rev-vdW-DF2 predicts that Cl-adatom-covered HfSi(210) (Si-terminated, axes b < c < a) (supercell area of 1.07 nm²) (remark: not checked against measurements; at best metastable in rev-vdW-DF2; may be far too high, as forms that rebuild the surface were set aside) has an E_form per adsorbate (mean, 13.1 nm⁻², Cl2(g) reference) of -1.43 eV.
rev-vdW-DF2 gives CH2CHCH2/RhSi(011) adlayer system with Si termination (MnP-type, b < a < c) (supercell area of 1.58 nm²) (remark: not checked against measurements) a mean reaction energy per adsorbate for forming the adlayer from CH4(g) and H2(g), at 6.3 nm⁻² of 2.73 eV and a mean reaction energy per adsorbate for forming the adlayer from CH4(g) and H2(g), at 7.6 nm⁻² of 3.08 eV.
rev-vdW-DF2 gives an adlayer of atomic I on Al-terminated RuAl(100) (1.07 nm² cell) (remark: not checked against measurements) an E_form per adsorbate (mean, 6.5 nm⁻², I2(g) reference) of -1.76 eV, an E_form per adsorbate (mean, 7.4 nm⁻², I2(g) reference) of -1.54 eV and an E_form per adsorbate (mean, 8.4 nm⁻², I2(g) reference) of -1.38 eV.
r2SCAN+rVV10//rev-vdW-DF2 gives CH adlayer on Si-terminated NbSi2(10-12) (supercell area of 1.53 nm²) (remark: not checked against measurements; the surface itself rearranges) a mean reaction energy per adsorbate for forming the adlayer from CH4(g) and H2(g), at 7.8 nm⁻² of 1.32 eV, a mean reaction energy per adsorbate for forming the adlayer from CH4(g) and H2(g), at 9.8 nm⁻² of 1.40 eV and a mean reaction energy per adsorbate for forming the adlayer from CH4(g) and H2(g), at 10.4 nm⁻² of 1.43 eV.
r2SCAN+rVV10//rev-vdW-DF2 gives NiSi2(111)-Si surface carrying an atomic O adlayer (supercell area of 1.15 nm²) (remark: not checked against measurements; the surface itself rearranges; at best metastable in rev-vdW-DF2; lies above a mixture of thinner and denser layers in rev-vdW-DF2; may be far too high, as forms that rebuild the surface were set aside) an E_form per adsorbate (mean, 12.2 nm⁻², O2(g) reference) of -2.80 eV.
r2SCAN+rVV10//rev-vdW-DF2 predicts that CHC(ads) on Mo(110) (supercell area of 1.12 nm²) has a mean reaction energy per adsorbate for forming the adlayer from CH4(g) and H2(g), at 6.2 nm⁻² of 1.52 eV and a mean reaction energy per adsorbate for forming the adlayer from CH4(g) and H2(g), at 7.1 nm⁻² of 1.63 eV.
optB88-vdW//rev-vdW-DF2 predicts that an adlayer of SiCl on Si-terminated PtSi(011) (axes b < a < c) (1.58 nm² cell) (remark: not checked against measurements; lies above a mixture of thinner and denser layers in rev-vdW-DF2) has an average formation energy ΔE_form per adsorbed species at 5.1 adsorbates/nm², with gaseous SiH4, HCl and H2 as references of -1.28 eV.
r2SCAN+rVV10//rev-vdW-DF2 predicts that Mo5Si3(110)-Si surface carrying an atomic C adlayer (supercell area of 1.01 nm²) (remark: not checked against measurements) has a mean reaction energy per adsorbate for forming the adlayer from CH4(g) and H2(g), at 1.0 nm⁻² of 2.29 eV.
optB88-vdW//rev-vdW-DF2 gives an adlayer of atomic Br on Al-terminated Al3Ti(110) (1.4 nm² cell) (remark: not checked against measurements) an E_form per adsorbate (mean, 0.7 nm⁻², Br2(g) reference) of -2.02 eV, an E_form per adsorbate (mean, 2.9 nm⁻², Br2(g) reference) of -2.03 eV and an E_form per adsorbate (mean, 4.3 nm⁻², Br2(g) reference) of -2.03 eV.
r2SCAN+rVV10//rev-vdW-DF2 gives SiF(ads) on Pt(111) (supercell area of 1.29 nm²) (remark: the surface itself rearranges) an average formation energy ΔE_form per adsorbed species at 7.0 adsorbates/nm², with gaseous HF, SiH4 and H2 as references of -3.60 eV.
r2SCAN+rVV10//rev-vdW-DF2 gives the N(ads) layer on Si/Ti-terminated TiSi2(131) (C54 structure with a < b < c) (supercell area of 1.11 nm²) (remark: not checked against measurements) an E_form per adsorbate (mean, 0.9 nm⁻², N2(g) reference) of -1.74 eV and an E_form per adsorbate (mean, 3.6 nm⁻², N2(g) reference) of -1.55 eV.
rev-vdW-DF2 gives HCOO(ads) on Ru(10-15) (supercell area of 1.35 nm²) an average formation energy ΔE_form per adsorbed species at 0.7 adsorbates/nm², with gaseous H2O, CH4 and H2 as references of 0.05 eV, an average formation energy ΔE_form per adsorbed species at 3.0 adsorbates/nm², with gaseous H2O, CH4 and H2 as references of 0.17 eV, an average formation energy ΔE_form per adsorbed species at 4.4 adsorbates/nm², with gaseous H2O, CH4 and H2 as references of 0.28 eV, an average formation energy ΔE_form per adsorbed species at 5.9 adsorbates/nm², with gaseous H2O, CH4 and H2 as references of 0.38 eV, an average formation energy ΔE_form per adsorbed species at 6.6 adsorbates/nm², with gaseous H2O, CH4 and H2 as references of 0.52 eV and an average formation energy ΔE_form per adsorbed species at 7.4 adsorbates/nm², with gaseous H2O, CH4 and H2 as references of 0.64 eV.
rev-vdW-DF2 predicts that atomic O adlayer on Al/Sc-terminated Al3Sc(111) (supercell area of 1.16 nm²) (remark: not checked against measurements; lies above a mixture of thinner and denser layers in rev-vdW-DF2) has an E_form per adsorbate (mean, 3.4 nm⁻², O2(g) reference) of -4.67 eV, an E_form per adsorbate (mean, 6.9 nm⁻², O2(g) reference) of -4.69 eV and an E_form per adsorbate (mean, 10.3 nm⁻², O2(g) reference) of -4.75 eV.
optB88-vdW//rev-vdW-DF2 gives an adlayer of atomic O on Al/Ni-terminated NiAl(110) (0.94 nm² cell) (remark: not checked against measurements; the surface itself rearranges) an E_form per adsorbate (mean, 10.7 nm⁻², O2(g) reference) of -3.63 eV, an E_form per adsorbate (mean, 12.8 nm⁻², O2(g) reference) of -3.57 eV and an E_form per adsorbate (mean, 13.8 nm⁻², O2(g) reference) of -3.50 eV.
RPBE//rev-vdW-DF2 gives an adlayer of NH2 on Rh(211) (1.07 nm² cell) (remark: lies above a mixture of thinner and denser layers in rev-vdW-DF2) a mean reaction energy per adsorbate for forming the adlayer from NH3(g) and H2(g), at 16.9 nm⁻² of 1.06 eV.
RPBE//rev-vdW-DF2 predicts that NH2(ads) on Ir(211) (supercell area of 1.09 nm²) (remark: the surface itself rearranges; at best metastable in rev-vdW-DF2) has a mean reaction energy per adsorbate for forming the adlayer from NH3(g) and H2(g), at 17.4 nm⁻² of 1.00 eV.